| Compound | Space group | Case | Theory | Result |
|---|---|---|---|---|
| tetragonal Ag$_{2}$CuGaS$_{4}$ | I$\bar{4}$2m | - | r²SCAN | elastic shear modulus 16 GPa; modulus of elasticity 46 GPa |
| orthorhombic ScNbBi$_{2}$ | Pmma | - | r2SCAN+rVV10 | magnetic moment 0.00 μB per atom |
| triclinic Hg$_{3}$Al$_{2}$Sn$_{6}$I$_{16}$Cl$_{8}$ | P$\bar{1}$ | - | HSE06+D3 | average volume per atom 36.0 Å3/atom |
| cubic TiCo$_{2}$Be | Fm$\bar{3}$m | - | r²SCAN | formation energy from the elements -0.35 eV atom⁻¹ |
| hexagonal HoGa$_{2}$ (holmium digallide) | P6/mmm | - | HSE | ρ 8.16 g/cc; energy relative to the most stable decomposition products -49 meV per atom |
| K6FeW2O12 | C2/m | neutral O vacancy | r2SCAN+U | M$_{tot}$(with vacancy) − M$_{tot}$(pristine) 0.00 Bohr magnetons |
| tetragonal Ni$_{2}$ZnSi | P4/mmm | - | derived from r2SCAN, and from the RPA on the lowest face (on RPBE's orbitals, with r2SCAN's relaxation) | product of shear modulus and interatomic spacing divided by the surface energy in the random phase approximation 10.1 |
| monoclinic AgHgVO$_{4}$ | C2/c | (130) face | r²SCAN | γ$_{surf}$ 0.38 J m-2 |
| tetragonal ReAlSi | P4/nmm | - | r²SCAN | theoretical smallest direct gap 1.31 eV |
| orthorhombic CsBaAu$_{3}$ | Cmcm | - | GGA-PBEsol | theoretical bandgap energy 0.00 eV |
| monoclinic TiV$_{9}$O$_{10}$ | C2/c | - | r2SCAN+U | compression modulus 184 GPa |
| trigonal Tl$_{2}$SnAs$_{2}$O$_{6}$ | P$\bar{3}$m1 | - | HSE | theoretical bandgap energy 3.39 eV |